crystal & space group & case & functional & result \\
\hline
Ni3GeO4 & Cm & +1% uniaxial strain along [001] & rev-vdW-DF2 & V/N 9.9 Å³/atom \\
AgBiNi$_3$ & P$\bar{6}$m2 & - & GGA-PBE & DOS within ~0.2 eV of E$_F$ 0.774 states/eV per atom \\